DFT results

Pt2CuAl6 [I4/mmm], under biaxial strain of +1.5% in the (001) plane by PBE → lowest optical phonon frequency at Γ (imaginary shown as negative) 81.70 1/cm